[r2SCAN on r2SCAN+rVV10 geometries] vacuum-separated ZrO2 (101) slab containing 8 cation planes and constructed from the non-centrosymmetric orthorhombic structure (space group Pca2_1), polar c axis, 3 O adsorbed as peroxide per 37 Å² cell on each surface (remark: not checked against measurements): energy of the crystal that it was cut from relative to the bulk monoclinic (P21/c) phase = 50.0 meV per cation, vacuum level at the polarization's positive face minus that at its negative face = -1.95 eV
[r2SCAN on r2SCAN+rVV10 geometries] vacuum-separated HfO2 (111) slab containing 5 cation planes and constructed from the non-centrosymmetric orthorhombic structure (space group Pca2_1), polar axis along c, 3 H2O adsorbed on each surface per 45 Å² cell (remark: not checked against measurements): energy of the crystal that it was cut from relative to the bulk monoclinic (P21/c) phase = 61.7 meV per cation
[r2SCAN on r2SCAN+rVV10 geometries] a free-standing (001) film of 2 cation layers cut from tetragonal (P42/nmc) Hf0.5Zr0.5O2, indexed on a 3.6 × 3.6 × 5.2 Å cell, Hf and Zr in alternate planes, bare, held to its symmetry (remark: not checked against measurements): energy of the crystal that it was cut from relative to the bulk monoclinic (P21/c) phase = 113.7 meV per cation